DFT results

Ta3VSe8, sheet
functional: DFT (PBE)
remark: doubtful
magnetic moment: 0.05 μB per atom